| Compound | Case | Functional | Remark | sum of the atomic-sphere magnetic moments of the departing fragment at 11.8 fs [μB] | sum of the atomic-sphere magnetic moments of the departing fragment at 25.3 fs [μB] | sum of the atomic-sphere magnetic moments of the departing fragment at 38.8 fs [μB] | sum of the atomic-sphere magnetic moments of the departing fragment at 56.8 fs [μB] | sum of the atomic-sphere magnetic moments of the departing fragment at 75.95 fs [μB] | sum of the atomic-sphere magnetic moments of the departing fragment at 101.45 fs [μB] |
|---|---|---|---|---|---|---|---|---|---|
| hydroxylated monoclinic HfO2(-111), with 2.3 terminal OH and 2.3 bridging OH per nm², then modified (OH replaced by F: 3.1 per nm²) | recoil ejection of HfF from the surface, kick along the outward normal to the group HfF as a whole with ligands that it shared with its neighbours, which has 6 Hf-O and 1 F-Hf bonds to the surface and whose Hf lies 2.01 Å below the highest atom, 1.31 nm² cell at 0 K, one trajectory after a recoil of 20.18 eV, the departing fragment being the kicked atoms with any ligands that hung on them, less any that have broken away | r2SCAN molecular dynamics | may be off, as the trajectory didn't conserve energy well | 0.00 | 0.00 | 0.00 | 0.00 | 0.00 | 0.00 |